At the r²SCAN+rVV10 level, KGe$_3$TaO$_9$ (space group P$\bar{6}$c2, #188) shows a formation enthalpy of -2.23 eV/atom.